{"formula": "α-cristobalite silica", "sg": "#92", "xc": "WC", "energy relative to the C2 phase [meV/atom]": -47.21}
{"formula": "4H-SiC", "sg": "P63mc", "case": "started as P63mc", "xc": "GFN1-xTB (tight binding)", "energy relative to the C2 phase [meV/atom]": -505.1}
{"formula": "BAlN2", "sg": "P-4m2", "xc": "PBE", "remark": "doubtful: it includes the strain energy of another functional's geometry", "energy relative to the C2 phase [meV/atom]": 98.56}